Simulation summary

Calculations on a random solid solution of La3Nb0.5Sb0.5O7 (Cmcm) with DFT (r2SCAN) (remark: The cell didn't keep the structure that is given, since the atoms of one kind of site moved 0.12 Å together, so its values are those of a distorted form) yield a mean Nb–O bond distance in the given structure of 2.00 angstrom and a mean Sb–O bond distance in the given structure of 2.00 angstrom.
With DFT (r2SCAN), we obtain for the (011) surface of orthorhombic LuCu2 (Imma) (top layer Cu, then LuCu) a specific surface energy of 1.4 J/m2.
With DFT (r2SCAN), we obtain for a neutral O vacancy in xenotime YPO4 (I41/amd) (O-rich) an unrelaxed defect formation energy of 5.67 eV and a Δμ_tot of 0.0 μB.
Calculations on Be-site Cu in tetragonal BeCN2 (I-4m2) with r²SCAN with HSE06 band edges yield a zero-phonon transition energy for electron capture by the q = 0 defect of 3.29 eV, a reorganization energy for electron capture by the q = 0 defect of 0.48 eV, an average phonon energy ⟨ħω⟩ for electron trapping at a defect of charge 0 of 92 meV, a lower limit of the Huang-Rhys parameter for electron capture at q = 0 of 5.2, a classical electron capture barrier ΔEb (initial charge 0) of 4.10 eV and a vertical emission energy for radiative electron capture by the 0 state of 2.81 eV.
With DFT (r2SCAN), we obtain for the (11-20) surface of hexagonal Zr3Pd2PtIn3 (P-62m) (top layer half a layer of In, then Pd2Pt and, on the other side, top layer half a layer of In, then In) a mean E_surf of 1.80 J/m2 and a mean tensile surface stress τ (in-plane average) of 2.7 N/m.
Calculations on B diffusing interstitially in rock-salt TiN with DFT (r2SCAN) yield a migration barrier for 3D diffusion of 1.06 eV.
Calculations on the (100) surface of Pt5ZnAs (P4/mmm) (ending in Pt2Zn over Pt3As) with DFT (r2SCAN) yield a vacuum work function of 4.9 eV.
With r²SCAN with HSE06 band edges, we obtain for N on O's site in ZrCuSiAs-type LaZnAsO (P4/nmm) an acceptor ionization energy (0/-1) of 0.01 eV and an Ec − ε(0/-1) of 1.29 eV.
With DFT (r2SCAN), we obtain for the (10-10) surface of hexagonal Pr3NbO4Cl6 (P63/m) (top layer Cl, then Cl, from the bulk band edges) (remark: 4f levels left out) an electron affinity (EA) of 5.1 eV.
With r²SCAN with HSE06 band edges, we obtain for Cu-site Zn in tetragonal AgCu2PS4 (I-42m) (remark: further charges may be stable) an ε(+1/-1) − Ev of 1.95 eV and an Ec − ε(+1/-1) of 0.58 eV.
With hybrid DFT (HSE06), we obtain for a pair made of Al-site Hf and Al-site C in α-Al2O3 (R-3c) (remark: shallow levels aren't counted) a maximum stable charge of 2 e.
With DFT (r2SCAN), we obtain for a random solid solution of FeCo0.233Si0.767 (Pm-3m) a formation energy of -0.2 eV/atom.
Calculations on dilute Ta-site Mg in δ-TaN with DFT (r2SCAN) yield a heat of solution ΔH_sol at the solubility limit of -1.10 eV and a solute relaxation volume of -3.6 Å³ per solute atom.
With hybrid DFT (HSE06), we obtain for Al on C's site in Si2(CN2)N2 (Aea2) (remark: further charges may be stable) a zero-phonon transition energy for electron capture by the q = 0 defect of 3.64 eV, a reorganization energy for electron capture by the q = 0 defect of 1.06 eV, an average phonon energy ⟨ħω⟩ for electron trapping at a defect of charge 0 of 80 meV, a classical electron capture barrier ΔEb (initial charge 0) of 1.56 eV, a vertical emission energy for radiative electron capture by the 0 state of 2.57 eV and a FWHM at 300 K of the luminescence from electron capture by a centre of charge 0 of 0.72 eV.
With r²SCAN with HSE06 band edges, we obtain for Al-site Mg in tetragonal CuAlS2 (P-4m2) (remark: further charges may be stable) a number of singly occupied orbitals in the 0 charge state of 1 and a number of singly occupied orbitals in the -1 charge state of 0.00.
Calculations on N and O on each other's sites in Ge2ON2 (Cmc21) (charge: 0) with DFT (r2SCAN) yield a site-exchange energy for two neighboring atoms of 1.79 eV.
Calculations on a Lu-site vacancy in pyrochlore Lu2Sn2O7 with r²SCAN with HSE06 band edges yield a number of singly occupied orbitals in the -2 charge state of 1 and a number of singly occupied orbitals in the -3 charge state of 0.00.
Calculations on Sn diffusing interstitially in β-Si3N4 (2+ charge state) with hybrid DFT (HSE06) yield a migration barrier along [0 0 1] of 0.09 eV.
Calculations on interstitial H in Dy3CuGeSe7 (P63) (in the growth that favours it most) with r²SCAN with HSE06 band edges yield a ΔEf(q = +1) with the Fermi energy at the VBM of 0.94 eV, a ΔEf(q = 0) with the Fermi energy at the VBM of 2.52 eV and a ΔEf(q = -1) with the Fermi energy at the VBM of 3.06 eV.
Calculations on the (100) surface of tetragonal Sc4Cu3Ag (P4/mmm) (top layer 3 Cu (out of Cu3Ag), then 4 Sc) with DFT (r2SCAN) yield a vacuum work function of 4.1 eV.
With r²SCAN with HSE06 band edges, we obtain for vanadium-site Fe in dreyerite (BiVO4) (in the growth that favours it most) (remark: further charges may be stable) a ΔEf(q = +2) with the Fermi energy at the VBM of 0.06 eV, a ΔEf(q = +1) with the Fermi energy at the VBM of 0.25 eV, a ΔEf(q = 0) with the Fermi energy at the VBM of 1.65 eV, a ΔEf(q = -1) with the Fermi energy at the VBM of 3.12 eV and a ΔEf(q = -2) with the Fermi energy at the VBM of 4.39 eV.
Calculations on Mg on Sc's site in Sr2Sc2(B2O5)(BO3)2 (P-1) (in the growth that favours it most) with r²SCAN with HSE06 band edges (remark: further charges may be stable) yield a ΔEf(q = 0) with the Fermi energy at the VBM of 1.16 eV and a ΔEf(q = -1) with the Fermi energy at the VBM of 2.87 eV.
With DFT (r2SCAN), we obtain for the (100) surface of Pt3V2S8 (Pbam) (ending in S over Pt, S, S, V and S) a shift of the outer S atoms toward the vacuum, relative to the slab midplane of 0.00 angstrom.
With DFT (r2SCAN), we obtain for Cu2HgSiS4 (Pmn21) a formation energy of -0.5 eV/atom.
Calculations on the (110) surface of monoclinic Ba2MnSi2O7 (C2/c) (top layer O, then O and BaSi) with r²SCAN+U yield a m_loc of the uppermost Mn sites of 4.04 μB.
Calculations on the (11-20) surface of MgHgO2 (R-3m) (ending in MgHgO2 over MgHgO2) with DFT (r2SCAN) yield an azimuthally averaged tensile surface stress of 0.3 N/m.
Calculations on a random solid solution of LaTi0.75Cr0.25O3 (Pnma) with r²SCAN+U yield a volume per atom of 12 Å³ per atom.
With r²SCAN+U, we obtain for the (001) surface of LaNiB3O7 (Cmme) (ending in half a plane of B over 2 B and 5 O) a shift of the outer B atoms toward the vacuum, relative to the slab midplane of 0.07 angstrom.
Calculations on S-site P in rock-salt MgS with r²SCAN with HSE06 band edges yield a zero-phonon transition energy for electron capture by the q = 0 defect of 2.44 eV, a reorganization energy for electron capture by the q = 0 defect of 0.66 eV, an average phonon energy ⟨ħω⟩ for electron trapping at a defect of charge 0 of 40 meV, a lower limit of the Huang-Rhys parameter for electron capture at q = 0 of 16.3, a classical electron capture barrier ΔEb (initial charge 0) of 1.21 eV and a vertical emission energy for radiative electron capture by the 0 state of 1.78 eV.
With hybrid DFT (HSE06), we obtain for the (11-3) surface of monoclinic ZnBeSe2 (Cm) (top layer Se, then ZnBeSe, from the bulk band edges) an ionisation energy of 6.3 eV.
With r²SCAN+rVV10 with HSE06 band edges, we obtain for interstitial Te in tellurobismuthite (Bi2Te3) a FWHM at 300 K of the luminescence from electron capture by a centre of charge +1 of 0.28 eV.
Calculations on Si on Ga's site in CuAuGa2O4 (P-6m2) with hybrid DFT (HSE06) (remark: further charges may be stable) yield an ε(+1/0) − Ev of 1.44 eV and a donor ionization energy (+1/0) of 0.05 eV.